Computed values

| Compound | Symmetry | System | Functional | Remark | Photoluminescence linewidth at 0 K for recombination of a valence-band hole with the defect in charge state +1 [eV] |
|---|---|---|---|---|---|
| monoclinic HfO2 | P21/c | Te on O's site, on the O site with 3 Hf neighbours at a mean 2.08 Å, net spin 0 μB at charge +2 and 1 μB at charge +1 | DFT-HSE06 | it has rearranged away from the named sites; one charge is never the lowest (negative U); the host also self-traps holes; such values missed their lab check | 0.48 |